Simulation summary

[r2SCAN+U] GaCrRuO6 (P4_2nm): Ga 4s orbital occupancy per atom = 0.5, normalized first moment of the occupied Ga 4s projected density of states about the VBM = -6.56 eV, Ga 4p orbital occupancy per atom = 0.7, normalized first moment of the occupied Ga 4p projected density of states about the VBM = -4.84 eV, Cr 3d orbital occupancy per atom = 3.9, normalized first moment of the occupied Cr 3d projected density of states about the VBM = -3.12 eV
[r2SCAN+U+rVV10] CuFeICl3 (P1): electron mass 5° off the [10−1] direction = 3.8 m0, electron mass 17° off the [101] direction = 47 m0
[r2SCAN+U shifted to the HSE06 gap] Li2CoAlO4 (C2/m): refractive index nearly perpendicular to (100) at a wavelength of 589 nm = 1.90, nb(589 nm) = 2.04, n(589 nm) at 3° from c = 2.05
[r2SCAN+SOC] Ba2LaInTe5 (Cmc2_1): hole-band spin splitting = 0.00 meV, linear spin-splitting coefficient for holes = 0.19 eV Å, energy separation of the spin-split conduction bands = 11 meV, spin-splitting strength α in the conduction band = 0.61 eV Å
[r2SCAN+U] NaCa2VF8 (Cmmm): valence band effective density of states Nv at 300 K = 1.6e+21 cm⁻³, splitting between the top valence band and the next same-spin band = 0.00 eV
[r2SCAN meta-GGA] Fe2NiB2 (P4/mbm): net spin moment = 1.0 μB/atom
[r2SCAN meta-GGA] YV2Fe10 (Immm): cell volume per atom = 13 Å^3/atom
[r2SCAN+rVV10] C10H10O6 (C2/c): mean Bader atomic volume of carbon = 8.1 Å³, mean Bader atomic volume of hydrogen = 4.9 Å³, mean Bader atomic volume of oxygen = 15.7 Å³